{"formula": "spinel ZnSc₂O₄", "xc": "MACE-MPA-0 (machine-learned potential)", "remark": "without LO-TO splitting", "top zone-centre optical mode [cm-1]": 603}
{"formula": "HfPtS2Se2", "sg": "Pm", "case": "+4.5% shear strain between [010] and [100]", "xc": "PBE+D3(BJ)", "calculated minimum vertical band gap [eV]": 0.705}